DFT results

r2SCAN predicts that cubic TiCuAuGa (space group #216) has an occupation n_3d per Ti atom of 3.0, an occupied Ti 3d band center relative to the Fermi level of -2.26 eV, an occupation n_3d per Cu atom of 9.7, an occupied Cu 3d band center relative to the Fermi level of -3.23 eV, an occupation n_5d per Au atom of 9.5 and an occupied Au 5d band center relative to the Fermi level of -5.75 eV.